First-principles data

* low-density a-InGaZnO4 (ρ = 5.53 g/cm³), O atom (bonded to 1 In and 3 Ga; 2.78 Å from the defect) at an O vacancy with one H 2.7 Å away (charge -1; as H on metal; the missing O was bonded to 1 Ga and 2 Zn; the metals nearest to the vacant site are Ga at 1.4 Å, Zn at 1.8 Å, Ga at 2.9 Å, Zn at 3.4 Å and Ga at 3.7 Å): r²SCAN (remark: not checked against measurements; a learned potential made the glass; metals trap two of the electrons, and in HSE06 such forms are almost never as stable as charge +1; without the cell's charged background, about 0.2 eV higher per unit of positive charge; with the core hole its sign may differ) initial-state O 1s core-level shift (CLS) from the mean O binding energy in the defect-free film 0.59 eV, O 1s BE shift (initial state only, same atom, defective minus pristine) 0.18 eV
* amorphous gallium zinc oxide with an atomic Ga:Zn ratio of 1:1, O atom (bonded to 2 Ga and 2 Zn; to 2 Ga and 1 Zn without the defect; 3.59 Å from the defect) at an O vacancy (charge +2; the missing O was bonded to 2 Ga and 1 Zn; nearest metals Zn at 2.1 Å, Ga at 2.1 Å, Ga at 2.5 Å, Ga at 3.1 Å and Ga at 3.7 Å): r²SCAN (remark: not checked against measurements; a learned potential made the glass; includes a lasting rearrangement of the glass; without the cell's charged background, about 0.2 eV higher per unit of positive charge; with the core hole its sign may differ) initial-state O 1s core-level shift (CLS) from the mean O binding energy in the defect-free film 0.15 eV, O 1s BE shift (initial state only, same atom, defective minus pristine) 0.49 eV
* amorphous indium gallium oxide with an atomic In:Ga ratio of 2:1, O atom (neighbours Ga at 1.86 Å (which has 4 O), In at 2.10 Å (5 O), In at 2.14 Å (6 O)), quenched, defect-free, sample ID 8: r²SCAN (remark: not checked against measurements; a learned potential made the glass) initial-state O 1s core-level shift (CLS) from the mean O binding energy in the defect-free film -0.16 eV
* a-InGaZnO (In:Ga:Zn = 10:1:1), O atom (bonded to 3 In and 1 Zn; to 3 In without the defect; 3.63 Å from the defect) at interstitial H (charge -1; as a hydroxyl; nearest metals In at 2.5 Å, In at 2.7 Å, In at 2.8 Å, Ga at 2.8 Å and Ga at 2.9 Å): r²SCAN (remark: not checked against measurements; a learned potential made the glass; it may ionize in a larger cell; metals trap two of the electrons, and in HSE06 such forms are almost never as stable as charge +1; without the cell's charged background, about 0.2 eV higher per unit of positive charge; with the core hole its sign may differ) initial-state O 1s core-level shift (CLS) from the mean O binding energy in the defect-free film -0.16 eV, O 1s BE shift (initial state only, same atom, defective minus pristine) -0.12 eV
* amorphous indium gallium oxide with an atomic In:Ga ratio of 1:2, O atom (bonded to 2 In and 1 Ga; to 2 In and 2 Ga without the defect; 3.37 Å from the defect) at an O vacancy (charge +2; the missing O was bonded to 3 Ga; nearest metals Ga at 1.9 Å, Ga at 2.1 Å, Ga at 2.4 Å, Ga at 3.1 Å and In at 3.3 Å): r²SCAN (remark: not checked against measurements; a learned potential made the glass; without the cell's charged background, about 0.2 eV higher per unit of positive charge; with the core hole its sign may differ) initial-state O 1s core-level shift (CLS) from the mean O binding energy in the defect-free film 0.22 eV, O 1s BE shift (initial state only, same atom, defective minus pristine) -0.42 eV
* a-InGaZnO (In:Ga:Zn = 2:3:1), O atom (bonded to 2 In and 2 Ga; 2.87 Å from the defect) at interstitial H (charge -1; as a hydroxyl; nearest metals Zn at 2.2 Å, In at 2.4 Å, In at 2.6 Å, In at 2.8 Å and Ga at 3.3 Å): r²SCAN (remark: not checked against measurements; a learned potential made the glass; metals trap two of the electrons, and in HSE06 such forms are almost never as stable as charge +1; without the cell's charged background, about 0.2 eV higher per unit of positive charge; with the core hole its sign may differ) initial-state O 1s core-level shift (CLS) from the mean O binding energy in the defect-free film 0.11 eV, O 1s BE shift (initial state only, same atom, defective minus pristine) -0.10 eV
* amorphous gallium zinc oxide with an atomic Ga:Zn ratio of 5:1, O atom (bonded to 3 Ga; 3.36 Å from the defect) at interstitial H (charge -1; as a hydroxyl; nearest metals Ga at 2.4 Å, Ga at 2.5 Å, Ga at 2.8 Å, Ga at 3.0 Å and Ga at 3.2 Å): r²SCAN (remark: not checked against measurements; a learned potential made the glass; metals trap two of the electrons; includes a lasting rearrangement of the glass; without the cell's charged background, about 0.2 eV higher per unit of positive charge; with the core hole its sign may differ) initial-state O 1s core-level shift (CLS) from the mean O binding energy in the defect-free film -0.11 eV, O 1s BE shift (initial state only, same atom, defective minus pristine) -0.44 eV
* amorphous Ga-Zn oxide (Ga:Zn = 2:1), O atom (bonded to 2 Ga and 1 Zn; 3.65 Å from the defect) at an O vacancy holding one H (charge +1; as H on metal; the missing O was bonded to 2 Ga and 1 Zn; nearest metals Ga at 1.9 Å, Zn at 2.0 Å, Ga at 2.5 Å, Ga at 2.5 Å and Zn at 3.5 Å): r²SCAN (remark: not checked against measurements; a learned potential made the glass; includes a lasting rearrangement of the glass; without the cell's charged background, about 0.2 eV higher per unit of positive charge; with the core hole its sign may differ) initial-state O 1s core-level shift (CLS) from the mean O binding energy in the defect-free film -0.03 eV, O 1s BE shift (initial state only, same atom, defective minus pristine) 0.25 eV
* amorphous indium zinc oxide with an atomic In:Zn ratio of 1:5, O atom (bonded to 2 In and 2 Zn; 3.25 Å from the defect) at interstitial H (charge -1; as H on metal; nearest metals Zn at 1.7 Å, In at 1.9 Å, Zn at 2.7 Å, Zn at 2.8 Å and Zn at 3.0 Å): r²SCAN (remark: not checked against measurements; a learned potential made the glass; usually not the lowest form at this charge; includes a lasting rearrangement of the glass; without the cell's charged background, about 0.2 eV higher per unit of positive charge; with the core hole its sign may differ) initial-state O 1s core-level shift (CLS) from the mean O binding energy in the defect-free film 0.19 eV, O 1s BE shift (initial state only, same atom, defective minus pristine) 0.03 eV
* amorphous indium gallium oxide with an atomic In:Ga ratio of 1:5, O atom (bonded to 3 Ga; 2.36 Å from the defect) at an O vacancy (charge +2; the missing O was bonded to 1 In and 2 Ga; nearest metals In at 1.9 Å, Ga at 2.0 Å, Ga at 2.6 Å, Ga at 2.7 Å and In at 3.3 Å): r²SCAN (remark: not checked against measurements; a learned potential made the glass; includes a lasting rearrangement of the glass; without the cell's charged background, about 0.2 eV higher per unit of positive charge; with the core hole its sign may differ) initial-state O 1s core-level shift (CLS) from the mean O binding energy in the defect-free film 0.53 eV, O 1s BE shift (initial state only, same atom, defective minus pristine) 0.21 eV
* amorphous In-Zn oxide (In:Zn = 1:1), O atom (bonded to 1 In and 3 Zn; 3.04 Å from the defect) at an O vacancy holding one H (charge -1; as H on metal; the missing O was bonded to 1 In and 3 Zn; nearest metals Zn at 2.2 Å, Zn at 2.2 Å, Zn at 2.2 Å, In at 2.3 Å and Zn at 2.7 Å): r²SCAN (remark: not checked against measurements; a learned potential made the glass; it may ionize in a larger cell; metals trap two of the electrons, and in HSE06 such forms are almost never as stable as charge +1; without the cell's charged background, about 0.2 eV higher per unit of positive charge; with the core hole its sign may differ) initial-state O 1s core-level shift (CLS) from the mean O binding energy in the defect-free film 0.14 eV, O 1s BE shift (initial state only, same atom, defective minus pristine) 0.32 eV
* amorphous gallium zinc oxide with an atomic Ga:Zn ratio of 1:2, O atom (bonded to 2 Ga and 2 Zn; 3.49 Å from the defect) at an O vacancy (charge +2; the missing O was bonded to 4 Zn; nearest metals Zn at 1.9 Å, Zn at 2.1 Å, Zn at 2.4 Å, Zn at 3.0 Å and Zn at 3.3 Å): r²SCAN (remark: not checked against measurements; a learned potential made the glass; without the cell's charged background, about 0.2 eV higher per unit of positive charge; with the core hole its sign may differ) initial-state O 1s core-level shift (CLS) from the mean O binding energy in the defect-free film 0.15 eV, O 1s BE shift (initial state only, same atom, defective minus pristine) -0.05 eV
* amorphous indium zinc oxide with an atomic In:Zn ratio of 2:1, O atom (bonded to 4 In; to 3 In without the defect; 3.72 Å from the defect) at an O vacancy (charge +2; the missing O was bonded to 4 In; nearest metals In at 2.4 Å, In at 2.4 Å, In at 2.7 Å, In at 2.9 Å and Zn at 3.6 Å): r²SCAN (remark: not checked against measurements; a learned potential made the glass; without the cell's charged background, about 0.2 eV higher per unit of positive charge; with the core hole its sign may differ) initial-state O 1s core-level shift (CLS) from the mean O binding energy in the defect-free film 0.52 eV, O 1s BE shift (initial state only, same atom, defective minus pristine) 0.34 eV
* amorphous gallium zinc oxide with an atomic Ga:Zn ratio of 1:5, O atom (bonded to 3 Ga; 3.57 Å from the defect) at an O vacancy holding one H (charge -1; as H on metal; the missing O was bonded to 1 Ga and 3 Zn; nearest metals Ga at 1.6 Å, Zn at 1.8 Å, Zn at 2.1 Å, Zn at 2.7 Å and Ga at 3.2 Å): r²SCAN (remark: not checked against measurements; a learned potential made the glass; metals trap two of the electrons, and in HSE06 such forms are almost never as stable as charge +1; without the cell's charged background, about 0.2 eV higher per unit of positive charge; with the core hole its sign may differ) initial-state O 1s core-level shift (CLS) from the mean O binding energy in the defect-free film -0.10 eV, O 1s BE shift (initial state only, same atom, defective minus pristine) -0.38 eV
* a-InGaZnO (In:Ga:Zn = 1:2:1), O atom (bonded to 1 In, 1 Ga and 1 Zn; 3.75 Å from the defect) at interstitial H (charge -1; as H on metal; nearest metals Zn at 1.6 Å, Ga at 1.9 Å, Ga at 3.0 Å, Ga at 3.1 Å and Ga at 3.2 Å): r²SCAN (remark: not checked against measurements; a learned potential made the glass; usually not the lowest form at this charge; without the cell's charged background, about 0.2 eV higher per unit of positive charge; with the core hole its sign may differ) initial-state O 1s core-level shift (CLS) from the mean O binding energy in the defect-free film 0.05 eV, O 1s BE shift (initial state only, same atom, defective minus pristine) 0.00 eV
* a-InGaZnO (In:Ga:Zn = 1:1:2), O atom (bonded to 1 In, 1 Ga and 1 Zn; 3.67 Å from the defect) at interstitial H (charge -1; as a hydroxyl; nearest metals Zn at 2.5 Å, Zn at 2.6 Å, Ga at 2.7 Å, In at 2.9 Å and Zn at 3.0 Å): r²SCAN (remark: not checked against measurements; a learned potential made the glass; metals trap two of the electrons, and in HSE06 such forms are almost never as stable as charge +1; includes a lasting rearrangement of the glass; without the cell's charged background, about 0.2 eV higher per unit of positive charge; with the core hole its sign may differ) initial-state O 1s core-level shift (CLS) from the mean O binding energy in the defect-free film 0.35 eV, O 1s BE shift (initial state only, same atom, defective minus pristine) 0.12 eV
* amorphous indium zinc oxide with an atomic In:Zn ratio of 1:2, O atom (bonded to 3 In and 1 Zn; 2.43 Å from the defect) at an O vacancy with one H 2.9 Å away (charge -1; as H on metal; the missing O was bonded to 1 In and 3 Zn; the metals nearest to the vacant site are Zn at 1.5 Å, Zn at 1.6 Å, Zn at 1.9 Å, In at 2.7 Å and In at 2.9 Å): r²SCAN (remark: not checked against measurements; a learned potential made the glass; metals trap two of the electrons, and in HSE06 such forms are almost never as stable as charge +1; without the cell's charged background, about 0.2 eV higher per unit of positive charge; with the core hole its sign may differ) initial-state O 1s core-level shift (CLS) from the mean O binding energy in the defect-free film -0.44 eV, O 1s BE shift (initial state only, same atom, defective minus pristine) -0.02 eV
* a-InGaZnO (In:Ga:Zn = 1:1:4), O atom (bonded to 1 Ga and 3 Zn; 3.98 Å from the defect) at interstitial H (charge -1; as a hydroxyl; nearest metals Ga at 2.4 Å, Ga at 2.6 Å, Ga at 2.6 Å, Zn at 2.7 Å and Zn at 2.8 Å): r²SCAN (remark: not checked against measurements; a learned potential made the glass; it may ionize in a larger cell; metals trap two of the electrons, and in HSE06 such forms are almost never as stable as charge +1; includes a lasting rearrangement of the glass; without the cell's charged background, about 0.2 eV higher per unit of positive charge; with the core hole its sign may differ) initial-state O 1s core-level shift (CLS) from the mean O binding energy in the defect-free film 0.30 eV, O 1s BE shift (initial state only, same atom, defective minus pristine) 0.06 eV
* amorphous indium zinc oxide with an atomic In:Zn ratio of 1:3, O atom (bonded to 2 In and 2 Zn; 3.45 Å from the defect) at interstitial H (charge -1; as a hydroxyl; nearest metals Zn at 2.4 Å, Zn at 2.9 Å, In at 2.9 Å, Zn at 2.9 Å and In at 3.0 Å): r²SCAN (remark: not checked against measurements; a learned potential made the glass; it may ionize in a larger cell; metals trap two of the electrons, and in HSE06 such forms are almost never as stable as charge +1; includes a lasting rearrangement of the glass; without the cell's charged background, about 0.2 eV higher per unit of positive charge; with the core hole its sign may differ) initial-state O 1s core-level shift (CLS) from the mean O binding energy in the defect-free film 0.05 eV, O 1s BE shift (initial state only, same atom, defective minus pristine) -0.08 eV
* amorphous indium gallium oxide with an atomic In:Ga ratio of 1:1, O atom (neighbours Ga at 1.96 Å (which has 4 O), Ga at 2.00 Å (4 O), In at 2.15 Å (5 O), In at 2.23 Å (6 O); 2.98 Å from the defect) at an O vacancy (charge +2; the missing O was bonded to 1 In and 2 Ga; nearest metals In at 2.2 Å, Ga at 2.4 Å, Ga at 2.8 Å, In at 2.9 Å and In at 3.4 Å): r²SCAN (remark: not checked against measurements; a learned potential made the glass; includes a lasting rearrangement of the glass; without the cell's charged background, about 0.2 eV higher per unit of positive charge; with the core hole its sign may differ) initial-state O 1s core-level shift (CLS) from the mean O binding energy in the defect-free film 1.24 eV, O 1s BE shift (initial state only, same atom, defective minus pristine) 0.96 eV
* a-InGaZnO (In:Ga:Zn = 3:2:1), O atom (neighbours Ga at 1.80 Å (which has 4 O), In at 2.15 Å (6 O), In at 2.22 Å (6 O); 2.6 Å from the defect) at an O vacancy (charge 0; the missing O was bonded to 1 In, 2 Ga and 1 Zn; nearest metals Ga at 1.8 Å, In at 1.8 Å, Zn at 2.5 Å, Ga at 2.5 Å and Ga at 3.5 Å): r²SCAN (remark: not checked against measurements; a learned potential made the glass; with the core hole its sign may differ) initial-state O 1s core-level shift (CLS) from the mean O binding energy in the defect-free film 0.42 eV, O 1s BE shift (initial state only, same atom, defective minus pristine) 0.53 eV
* Ga2O3 in the amorphous phase, O atom (bonded to 3 Ga; 3.26 Å from the defect) at an O vacancy with one H 2.6 Å away (charge -1; as H on metal; the missing O was bonded to 4 Ga; the metals nearest to the vacant site are Ga at 1.5 Å, Ga at 1.8 Å, Ga at 2.3 Å, Ga at 2.3 Å and Ga at 3.3 Å): r²SCAN (remark: not checked against measurements; a learned potential made the glass; metals trap two of the electrons; without the cell's charged background, about 0.2 eV higher per unit of positive charge; with the core hole its sign may differ) initial-state O 1s core-level shift (CLS) from the mean O binding energy in the defect-free film -0.02 eV, O 1s BE shift (initial state only, same atom, defective minus pristine) -0.16 eV
* amorphous In-Ga-Zn oxide (In:Ga:Zn = 3:1:2), O atom (bonded to 2 In and 1 Ga; 2.97 Å from the defect) at interstitial H (charge -1; as H on metal; nearest metals Zn at 1.7 Å, In at 1.9 Å, In at 2.2 Å, In at 2.8 Å and In at 3.2 Å): r²SCAN (remark: not checked against measurements; a learned potential made the glass; usually not the lowest form at this charge; without the cell's charged background, about 0.2 eV higher per unit of positive charge; with the core hole its sign may differ) initial-state O 1s core-level shift (CLS) from the mean O binding energy in the defect-free film 0.04 eV, O 1s BE shift (initial state only, same atom, defective minus pristine) 0.07 eV
* a-InGaZnO (In:Ga:Zn = 2:1:2), O atom (bonded to 1 In and 2 Zn; 3.78 Å from the defect) at an O vacancy holding one H (charge -1; as H on metal; the missing O was bonded to 1 In, 1 Ga and 1 Zn; nearest metals Ga at 1.8 Å, Zn at 1.9 Å, Zn at 2.5 Å, In at 2.7 Å and Ga at 3.6 Å): r²SCAN (remark: not checked against measurements; a learned potential made the glass; it may ionize in a larger cell; metals trap two of the electrons, and in HSE06 such forms are almost never as stable as charge +1; without the cell's charged background, about 0.2 eV higher per unit of positive charge; with the core hole its sign may differ) initial-state O 1s core-level shift (CLS) from the mean O binding energy in the defect-free film -0.48 eV, O 1s BE shift (initial state only, same atom, defective minus pristine) -0.03 eV